{"formula": "monoclinic V₂WO₈", "sg": "Cm", "xc": "r2SCAN", "remark": "signs depend on the cell's orientation", "second-harmonic coefficient (d32) [pm/V]": 5.08, "second-harmonic coefficient (d31) [pm/V]": 4.96, "second-harmonic coefficient (d11) [pm/V]": -4.83, "second-harmonic coefficient (d33) [pm/V]": 2.69, "second-harmonic coefficient (d12) [pm/V]": 1.25, "second-harmonic coefficient (d13) [pm/V]": 0.04}